Simulation summary

We ran r²SCAN on Mo Σ7 (321)[-111] symmetric tilt GB (bcc) containing W (replacing molybdenum 2.9 Å from the grain-boundary plane, one solute atom for every 0.93 nm²) (remark: this method missed its lab check) and found that its energy change on moving the solute from a substitutional site in bulk Mo to the segregation site is 0.05 eV.